Computed values

## ordered Mg0.5Cd0.5O (space group P4/nmm)
SevenNet-l3i5 (machine-learned potential) results
modulus of rigidity (Hill average): 56.77 GPa
Hill-averaged Young's modulus: 149.4 GPa
c11: 228.1 GPa
c12: 91.01 GPa
c13: 95.61 GPa
c33: 199.1 GPa

## Na2H4InO4I (space group P4/nmm)
SevenNet-l3i5+D3(BJ) (machine-learned potential) results
modulus of rigidity (Hill average): 12.60 GPa
Hill-averaged Young's modulus: 33.51 GPa
c11: 40.94 GPa
c12: 26.55 GPa
c13: 28.90 GPa
c33: 46.28 GPa

## ZnCd2HgS4 (zinc cadmium mercury sulfide) (space group I-42m)
PET-OMat-S (machine-learned potential) results
modulus of rigidity (Hill average): 20.88 GPa
Hill-averaged Young's modulus: 55.71 GPa
c11: 72.18 GPa
c12: 47.90 GPa
c13: 47.70 GPa
c33: 72.59 GPa

## ordered Sn0.5Ge0.5Te (space group P4/mmm)
rVV10 results
modulus of rigidity (Hill average): 30.65 GPa
Hill-averaged Young's modulus: 74.37 GPa
c11: 82.46 GPa
c12: 44.19 GPa
c13: 3.55 GPa
c33: 121.5 GPa

## CoCu2 intermetallic (space group P-3m1)
PET-OMat-S (machine-learned potential) results
modulus of rigidity (Hill average): 62.18 GPa
Hill-averaged Young's modulus: 164.8 GPa
c11: 273.6 GPa
c12: 123.1 GPa
c13: 86.14 GPa
c33: 274.2 GPa

## KNiO6I (space group P312)
LDA+U results
modulus of rigidity (Hill average): 32.16 GPa
Hill-averaged Young's modulus: 83.57 GPa
c11: 178.1 GPa
c12: 84.36 GPa
c13: 34.21 GPa

## CoTi2Si2 (cobalt titanium silicide) (space group C2/m)
PET-OMat-S (machine-learned potential) results
modulus of rigidity (Hill average): 88.70 GPa
Hill-averaged Young's modulus: 224.6 GPa
Poisson's ratio (Hill): 0.266
longitudinal wave velocity of the polycrystalline aggregate: 7.442 km/s
isotropic aggregate V_S: 4.202 km/s
Θ_D (elastic): 578.2 K

## VCu3 intermetallic (space group Fm-3m)
PET-OMat-S (machine-learned potential) results
modulus of rigidity (Hill average): 51.62 GPa
Hill-averaged Young's modulus: 139.6 GPa
c11: 176.3 GPa
c12: 148.5 GPa
c44: 113.8 GPa
Poisson's ratio (Hill): 0.352

## ZrTiMo2Si2 (zirconium titanium molybdenum silicide) (space group Pmn21), on the lattice of HfZrMo2Si2
PET-MAD-S 1.6 (machine-learned potential) results
modulus of rigidity (Hill average): 94.71 GPa
Hill-averaged Young's modulus: 233.8 GPa
Poisson's ratio (Hill): 0.234
longitudinal wave velocity of the polycrystalline aggregate: 6.519 km/s
isotropic aggregate V_S: 3.841 km/s
Θ_D (elastic): 495.9 K

## La2NiCuSi4 (lanthanum nickel copper silicide) (space group Amm2)
MACE-MPA-0 (machine-learned potential) results
modulus of rigidity (Hill average): 58.03 GPa
Hill-averaged Young's modulus: 143.5 GPa
Poisson's ratio (Hill): 0.236
longitudinal wave velocity of the polycrystalline aggregate: 5.402 km/s
isotropic aggregate V_S: 3.176 km/s
Θ_D (elastic): 396.4 K

## In5As3S3 (space group Pmm2)
PET-MAD-S 1.6 (machine-learned potential) results
modulus of rigidity (Hill average): 14.13 GPa
Hill-averaged Young's modulus: 37.17 GPa
Poisson's ratio (Hill): 0.315
longitudinal wave velocity of the polycrystalline aggregate: 3.325 km/s
isotropic aggregate V_S: 1.727 km/s
Θ_D (elastic): 188.4 K

## Nd2InNO3 (space group I4mm)
MACE-MPA-0 (machine-learned potential) results
modulus of rigidity (Hill average): 49.01 GPa
Hill-averaged Young's modulus: 127.6 GPa
c11: 192.5 GPa
c12: 81.66 GPa
c13: 84.76 GPa
c33: 114.0 GPa

## Ni3ZnAg2Cu9 intermetallic (space group Cm)
PET-OMat-S (machine-learned potential) results
modulus of rigidity (Hill average): 44.18 GPa
Hill-averaged Young's modulus: 119.8 GPa
Poisson's ratio (Hill): 0.356
longitudinal wave velocity of the polycrystalline aggregate: 4.666 km/s
isotropic aggregate V_S: 2.206 km/s
Θ_D (elastic): 318.0 K

## Ru7Co intermetallic (space group Fm-3m)
DFT-PBEsol results
remark: doubtful
modulus of rigidity (Hill average): 205.4 GPa
Hill-averaged Young's modulus: 511.2 GPa
c44: 256.5 GPa
Poisson's ratio (Hill): 0.244
longitudinal wave velocity of the polycrystalline aggregate: 7.045 km/s
isotropic aggregate V_S: 4.097 km/s

## Ti6Nb3FeRu2 intermetallic (space group Cmmm)
PET-OMat-S (machine-learned potential) results
modulus of rigidity (Hill average): 57.68 GPa
Hill-averaged Young's modulus: 154.3 GPa
Poisson's ratio (Hill): 0.338
longitudinal wave velocity of the polycrystalline aggregate: 5.727 km/s
isotropic aggregate V_S: 2.835 km/s
Θ_D (elastic): 376.9 K

## CuInHf2O6 (space group R3)
MACE-MPA-0 (machine-learned potential) results
modulus of rigidity (Hill average): 49.50 GPa
Hill-averaged Young's modulus: 132.9 GPa
c11: 257.4 GPa
c12: 145.3 GPa
c13: 88.91 GPa
c33: 162.8 GPa